Computed values

[HSE06 hybrid DFT] Pb2AlTi5 [No. 140], (101)-oriented surface, 4.6 Å film (remark: doubtful: it includes the strain energy of another functional's geometry): E_surf = 1.51 J/m2
[HSE06 hybrid DFT] PtRhGe [No. 216], (110)-oriented surface, 8.1 Å film (remark: doubtful: it includes the strain energy of another functional's geometry): E_surf = 1.66 J/m2
[r²SCAN+D4+SOC] Ag3LiCl4 [No. 121], (100)-oriented surface, 11.6 Å film (remark: doubtful: it includes the strain energy of another functional's geometry): E_surf = 0.39 J/m2
[HSE06 hybrid DFT] SnNbHf [No. 139], (001)-oriented surface, 15.2 Å film (remark: doubtful: it includes the strain energy of another functional's geometry): E_surf = 1.25 J/m2
[HSE06 hybrid DFT] IrCs2ClBr5 [No. 107], (100)-oriented surface, 14.7 Å film (remark: doubtful: it includes the strain energy of another functional's geometry): E_surf = 0.08 J/m2
[DFT-LDA] GaIn2P2Sb [No. 119], (100)-oriented surface, 4.2 Å film (remark: doubtful: it includes the strain energy of another functional's geometry): E_surf = 0.56 J/m2
[PET-OMat-S (machine-learned potential)] PtB (platinum monoboride) [No. 164], (11-20)-oriented surface, 4.6 Å film: E_surf = 1.64 J/m2
[r²SCAN+rVV10] Al2CuAg2 [No. 160], (11-20)-oriented surface, 5.7 Å film (remark: doubtful: it includes the strain energy of another functional's geometry): E_surf = 1.28 J/m2